Within GGA-PBEsol, rhombohedral Y3AlO6 in No. 148 (pressurized to 9 GPa) is found to have an enthalpy with the R3 phase taken as zero of -58.88 meV per atom.